Calculated properties

Li₄Mn₈Fe₃AlO₁₆ in P-4m2 was studied in r²SCAN+U, where its largest local moment equals 3.98 μ_B, its magnetization equals 0.75 T and its energy change from FM to the most stable non-FM ordering equals -198 meV per magnetic atom.